Simulation summary

With r2SCAN + Landauer transport, we obtain for the fcc Cu(111) / ~10 Å melt-quenched W2B / fcc Cu(111) junction (lowest-energy of 3 small models, layers bottom-up, close-packed directions parallel, leads aligned) (remark: this method missed its lab check on sharp joins of pure metals; a learned potential made the glass; the film has reacted with the leads) a specific resistance of 2.28 fΩ m², an average reflection probability R of 71.8 % and an areal Landauer conductance of 0.3149 ×10¹⁵ S/m².
Calculations on HF-induced splitting of Ge(SiH3)3-SiH3 (SiGe model cluster) at its Ge–Si bond under aqueous conditions (1 M etchant, +3 explicit H2O, direct reaction, no adduct formed) with ωB97M-V/SMD//B3LYP-D4 (remark: this method missed its lab check) yield a relative Gibbs energy of the pre-reactive complex (25 °C, separated reactants as zero) of 31.9 kJ mol⁻¹, a free energy of activation for Ge–F bond formation with Ge–Si bond cleavage and 4 hydrogen transfers at 25 °C, measured from the isolated reactants of 202.8 kJ mol⁻¹ and a Gibbs free energy of the product complex relative to the separated reactants at 25 °C of 33.4 kJ mol⁻¹.
With PBEsol on rescaled r2SCAN geometries, we obtain for the C-S pair (interstitial C and S on Cu's site) in Cu (Fm-3m, #225) (supercell of 108 sites, pair distance 4.03 Å, 1 shared host neighbour, C with 6 neighbouring Cu) (remark: not checked against measurements; may not be converged with the k-mesh) a pair binding energy (positive when binding is favorable) of -0.017 eV.
With ωB97M-V//r2SCAN+rVV10, we obtain for the etch step *In + *OH + HF(g) + H2O(g) → *In-F + H2O(g) + H2O(g) (HF turning OH into H2O, with H2O as the proton's relay, with its F going to In) on amorphous InGaZnO4 with 6.9 OH per nm² (1.16 nm² cell) (remark: not checked against measurements; one patch of a glass that a learned potential made; the surface is metastable, as it has a lower form) a ΔEco-ads of the two molecules prior to reaction (negative means binding) of -1.54 eV, a reaction energy at infinite separation of both reactants and products of -0.44 eV, a ΔE_rxn (separated reactants → adsorbed products, before desorption) of -1.60 eV and a combined desorption energy of the two gas-phase products of 1.16 eV.
With r2SCAN+rVV10//rev-vdW-DF2, we obtain for the reaction SiH3SiH2* → SiH3* + SiH2* on Si/Ti-terminated C54-TiSi2(131) (axes a < b < c) (remark: the same calculation in rev-vdW-DF2 missed its lab check; an adsorbate has partly split) an activation energy from the adsorbed reactant of 0.07 eV.
Calculations on Nb2OsB2 (P4/mnc, #128) (relaxed using the r2SCAN functional) with LAK yield a mean Fermi velocity vF of 3.32 ×10⁵ m/s.
With LAK on r2SCAN geometries, we obtain for an O atom (bonded to 1 Ga and 3 Zn; 3.31 Å from the defect) at an O vacancy (charge +2; the missing O was bonded to 1 In and 3 Zn; nearest metals Zn at 2.4 Å, Zn at 2.4 Å, Zn at 2.4 Å, In at 2.6 Å and Zn at 3.1 Å) in amorphous In-Ga-Zn-O (In:Ga:Zn = 1:1:4) (remark: such values missed their lab check; a learned potential made the glass; includes a lasting rearrangement of the glass; the sign means little, as η is near 1) a ¹⁷O quadrupole coupling C_Q (eQV_zz/h) of -1.33 MHz.
Calculations on HfCl4 adsorbed on a full inhibitor layer of butyltrihydroxysilane (bound by Si(nBu)(OH)3 + NH2* → SiC4H11O3* + NH3; 3.4 per nm²) on amorphous Si3N4 surface with 4.3 NH2 nm⁻² and 4.3 NH nm⁻² (cell footprint 1.16 nm²) with transition-state theory on ωB97M-V//r2SCAN+rVV10 (remark: not checked against measurements; it binds more strongly between the inhibitors; one patch of a glass that a learned potential made; rates may be too high at low temperature; the slab has a lower form; with estimated vibrations) yield an Arrhenius Ea for molecular desorption at 250 °C of 1.37 eV, a 150 °C rate constant for desorption as the intact molecule, as log10(k/s⁻¹) of 2.5, a 250 °C rate constant for desorption as the intact molecule, as log10(k/s⁻¹) of 5.6 and a 350 °C rate constant for desorption as the intact molecule, as log10(k/s⁻¹) of 7.7.
With rev-vdW-DF2, we obtain for the reaction SiIN(CH3)2* → N(CH3)2* + SiI* on Si-terminated Mo3Si(110) a transition-state N–Si bond length for the bond being broken of 2.84 angstrom, an abs(ν_imag) at the TS, rigid slab of 116 cm^-1, a Bader charge on the adsorbate in the transition state (net) of -0.84 e and a ΔE_ZPE‡ for the forward reaction of -0.06 eV.
With DD-r2SCAN, we obtain for Ge on Al's site in wurtzite AlN (P63mc) (net spin 1 μB at charge 0 and 0 μB at charge -1) (remark: one charge is never the lowest (negative U); one vibration describes it poorly; such values missed their lab check) a Huang–Rhys factor S for relaxation in charge state 0 from the geometry of charge state -1 of 32, a 1D effective phonon energy ħΩ, charge 0, 0/-1 CCD of 41 meV, a Huang–Rhys factor S for relaxation in charge state -1 from the geometry of charge state 0 of 32, a 1D effective phonon energy ħΩ, charge -1, 0/-1 CCD of 56 meV and an emission FWHM at 0 K for hole capture in charge state -1 of 0.51 eV.
Calculations on one tin atom on an unsupported 1T-HfS2 monolayer with two sulfur vacancies, one on each side, at the closest possible distance (as-landed position, N_sheet = 46 with PBC) with r2SCAN+rVV10 (remark: the spin state depends on the k-mesh) yield a top filled electronic level, measured from the vacuum level on the side where the atom sits of -5.05 eV and an E_LUMO vs. vacuum level on the side with the atom of -4.95 eV.
With HSE06, we obtain for a Si dangling bond (backed by two O and one Ge) with added Cl near the interface of SiO2 on Ge(001) (1.1 Å deep in a-SiO2, measured from interface 2) (remark: one site in one model) a net spin magnetic moment in charge state 0 of 0.00 μB, a length of the shortest bond formed by the Cl atom, with Si, charge state 0 of 2.031 angstrom and a q_IAO(Cl), charge state 0 of -0.27 e.
Calculations on BH2OC(CF3)(CHC(CF3)(O))* → hfac* + BH2* on Rh(211) (hfac: hexafluoroacetylacetonate) with harmonic transition-state theory on RPBE//rev-vdW-DF2 yield a base-10 logarithm of the forward reaction rate constant in s⁻¹ at 200 °C of 3.0, a base-10 logarithm of the forward reaction rate constant in s⁻¹ at 300 °C of 4.8, a base-10 logarithm of the forward reaction rate constant in s⁻¹ at 400 °C of 6.0, a log10 of the backward rate constant in site⁻¹ s⁻¹ at 300 °C and unit coverages of 4.6 and a log10 of the reactive sticking coefficient at 300 °C of -7.7.
With HSE06, we obtain for SrNb4O6 (P4/mmm, #123) (relaxed using the r2SCAN functional) a mean Fermi velocity vF of 6.11 ×10⁵ m/s.
Calculations on the reaction Mo(MeCp)(CO)2(NO) → Mo(MeCp)(CO)(NO)* + CO (Mo(MeCp)(CO)2(NO) = dicarbonyl(methylcyclopentadienyl)(nitrosyl)molybdenum) on amorphous Al2O3 with 7.2 OH per nm² (1.11 nm² cell, gas at 10 Pa) with transition-state theory on optB88-vdW//r2SCAN+rVV10 (remark: r2SCAN+rVV10 missed its lab check on sticking probabilities; one patch of a glass that a learned potential made; the slab has a lower form) yield an Arrhenius parameter Ea for the rate constant from the adsorbed state at 250 °C of 1.24 eV, a decadic logarithm of the rate coefficient in s⁻¹ for reaction out of the adsorbed state at 250 °C of 0.0, a log10 of the backward rate constant (s⁻¹) at 250 °C of 7.2 and a log10 γ (γ = reaction probability per collision) at 250 °C of -7.8.
Calculations on Ti (P63/mmc, #194) ((0001)[2-1-10] shear loading, all other σij = 0) with r2SCAN (remark: in r2SCAN the structure is unstable, or nearly so, even before it's strained) yield a volumetric strain at a shear strain of 21% of -0.4 %.
With scalar-relativistic LDA, we obtain for a neutral Ru atom interacting with a neutral Ir atom in vacuum (lowest electronic state found, unrestricted calculation) (remark: unlike r2SCAN's) a number of unpaired electrons (nα − nβ) at r = 0.7 Å of 3.
With ωB97M-V//ωB97X-D3(BJ), we obtain for HfCl3(CO)⁺ formation from gaseous HfCl4(CO)⁺ by neutral loss of Cl (remark: not checked against measurements) a D(0 K) of 1.22 eV.
Calculations on adsorbed Al(N(CH3)2)Br on Al3Sc(111) with mixed Al/Sc termination with rev-vdW-DF2 yield a minimum Al(ads)-Al(surf) bond distance of 2.66 angstrom, a shortest adsorbate-to-substrate Al–Sc bond distance of 2.85 angstrom, a shortest adsorbate-to-substrate N–Sc bond distance of 2.35 angstrom, a d_Al–Br of the adsorbed species of 2.29 angstrom, a d_Al–N of the adsorbed species of 1.90 angstrom and a d_C–N of the adsorbed species of 1.48 angstrom.
Calculations on Ti on C's site in C (Fd-3m) (neutral) with r2SCAN + T-matrix and Boltzmann transport (remark: this method missed its lab check) yield a defect concentration for a 10% reduction in lattice thermal conductivity at room temperature of 1.3e+18 per cm³ and a defect concentration for a 50% reduction in lattice thermal conductivity at room temperature of 1.8e+19 per cm³.
Calculations on O-covered Ru(10-10) at a coverage of 2.2 O atoms/nm², starting from the clean surface (simulation cell with a 0.92 nm² cross-section parallel to the surface) with r2SCAN+rVV10 (remark: r2SCAN+rVV10's magnetism here may be an artefact) yield a N_broken (back bonds, per cell) of 0.0.
Calculations on a Si dangling bond (backed by three Si) near the interface of Al2O3 on Si(001) (0.9 Å into the Si from interface 1, the upper (001) face of Si against Al2O3, total charge 0, reaction: Si-H → bare Si + H in a nearby bond) with r2SCAN (remark: one path at one site in one model; the products have a lower arrangement; the same calculation in HSE06 missed its lab check) yield a back-reaction barrier, Eb,rev of 0.46 eV and a reaction energy of 1.44 eV.
Calculations on the aqueous conversion of [TiOCl3(H2O)2]⁻ (distorted octahedral, singlet) to [TiOCl3(H2O)]⁻ (square pyramidal, singlet) (equation balanced using liquid H2O) with PBE0-D3(BJ)/SMD//B3LYP-D4 with no outer waters (remark: not checked against measurements) yield a standard free energy change ΔG° at 25 °C of -7.6 kJ mol⁻¹.
With r2SCAN+rVV10, we obtain for the reaction Ru(EtCp)2 → C14H17Ru* + H* (by C-H scission; Ru(EtCp)2 = bis(ethylcyclopentadienyl)ruthenium) at a full inhibitor layer of acetylacetone (enol) (bound by Hacac → C5H7O2* + ½ H2; 2.7 per nm²), less one molecule per cell, on clean tungsten (110) surface (cell footprint 1.48 nm²) (remark: not checked against measurements; a spectator ligand has slipped on or left its metal) a transition-state level, with the zero of energy at the separated reactants of -1.03 eV, an activation barrier from the adsorbed state of 0.55 eV, an inhibitor-induced shift in transition-state energy (inhibited minus uninhibited surface, each at its best site) of 2.99 eV and a reaction energy to the adsorbed products, relative to the separated reactants of -1.98 eV.